When Nb7Pt [P4/mmm] is calculated with r2SCAN+SOC, the volume is 18 Å³/atom.